Computed values

Yb2ZrS4 (Cmmm)
functional: the free ion's multiplets
300 K effective moment of the f-block ion in the free-ion limit: 0.00 μ_B

EuGeTaO6 (P312)
functional: the free ion's multiplets
300 K effective moment of the f-block ion in the free-ion limit: 3.1 μ_B

U2Rh3Si5 (Ibam)
functional: the free ion's multiplets
300 K effective moment of the f-block ion in the free-ion limit: 3.7 μ_B

YbPO4 (I41/amd)
functional: the free ion's multiplets
300 K effective moment of the f-block ion in the free-ion limit: 4.5 μ_B

BiUTe (I4/mmm)
functional: the free ion's multiplets
300 K effective moment of the f-block ion in the free-ion limit: 3.8 μ_B

Eu2Pd5AuH (Pmmm)
functional: the free ion's multiplets
300 K effective moment of the f-block ion in the free-ion limit: 3.1 μ_B

Sm2Mg3Cd (R-3m)
functional: the free ion's multiplets
300 K effective moment of the f-block ion in the free-ion limit: 1.6 μ_B

SmZrSb (I4/mmm)
functional: the free ion's multiplets
300 K effective moment of the f-block ion in the free-ion limit: 1.6 μ_B

YbOCl (P213)
functional: the free ion's multiplets
300 K effective moment of the f-block ion in the free-ion limit: 4.5 μ_B

SrYb3O4 (Pm-3m)
functional: the free ion's multiplets
300 K effective moment of the f-block ion in the free-ion limit: 0.00 μ_B

CaSm3N (Pm-3m)
functional: the free ion's multiplets
300 K effective moment of the f-block ion in the free-ion limit: 1.6 μ_B

SmAg5Sb2 (P4/nmm)
functional: the free ion's multiplets
300 K effective moment of the f-block ion in the free-ion limit: 1.6 μ_B

matlockite-type PrOCl
functional: the free ion's multiplets
300 K effective moment of the f-block ion in the free-ion limit: 3.6 μ_B

Sm5CuBi3 (P63/mcm)
functional: the free ion's multiplets
300 K effective moment of the f-block ion in the free-ion limit: 1.6 μ_B

alpha-EuB3O6
functional: the free ion's multiplets
300 K effective moment of the f-block ion in the free-ion limit: 3.1 μ_B

SmGa (Cmcm)
functional: the free ion's multiplets
300 K effective moment of the f-block ion in the free-ion limit: 1.6 μ_B

TlSmTe2 (R-3m)
functional: the free ion's multiplets
300 K effective moment of the f-block ion in the free-ion limit: 1.6 μ_B

EuSe2 (Fddd)
functional: the free ion's multiplets
300 K effective moment of the f-block ion in the free-ion limit: 7.9 μ_B

Yb2O2Se (P-3m1)
functional: the free ion's multiplets
300 K effective moment of the f-block ion in the free-ion limit: 4.5 μ_B

Ba2EuBiO6 (P-1)
functional: the free ion's multiplets
300 K effective moment of the f-block ion in the free-ion limit: 3.1 μ_B

A-type Eu2O3 (P-3m1)
functional: the free ion's multiplets
300 K effective moment of the f-block ion in the free-ion limit: 3.1 μ_B

YbHO (F-43m)
functional: the free ion's multiplets
300 K effective moment of the f-block ion in the free-ion limit: 4.5 μ_B

Sm5MgBi3 (P63/mcm)
functional: the free ion's multiplets
300 K effective moment of the f-block ion in the free-ion limit: 1.6 μ_B

Yb2O3 (R-3c)
functional: the free ion's multiplets
300 K effective moment of the f-block ion in the free-ion limit: 4.5 μ_B